DFT results

1. FeCo2Pt [Pmmm]: DFT-PBE calculated band gap 0.0 eV
2. w-BN [P6_3mc], (0001) biaxial strain, ε = -1.5%: PBE0@PBE calculated band gap 7.1 eV; vs observed: unstrained BN (hexagonal (α-BN), P63/mmc): band gap 6.0 eV (approximate)
3. ordered CdTe0.5Se0.5 [P4/mmm]: rev-vdW-DF2 elastic constant C13 33.03 GPa, elastic constant C33 101.6 GPa, elastic constant C44 19.75 GPa, Poisson's ratio (Hill average) 0.307, longitudinal speed of sound in a polycrystal 3.597 km/s, transverse speed of sound in a polycrystal 1.898 km/s
4. Ta2Se3Te [P3m1]: rSCAN (remark: doubtful: it includes the strain energy of another functional's geometry) formation energy -0.8 eV per atom
5. WAsBr [P-6m2]: r²SCAN+rVV10 calculated band gap 0.0 eV
6. Pt3PdGe2Si2 [Pm], external pressure of 8 GPa: DFT (LDA) calculated band gap 0.0 eV
7. ordered ZnSe0.8Te0.2 [I-4m2]: DFT-PBEsol volume 23 Å³ per atom
8. InBi [P4/nmm]: MACE-MPA-0 (machine-learned potential) shear modulus (Hill average) 10.97 GPa, Young's modulus (Hill average) 28.11 GPa, elastic constant C11 40.37 GPa, elastic constant C12 23.47 GPa, elastic constant C13 16.71 GPa, elastic constant C33 19.60 GPa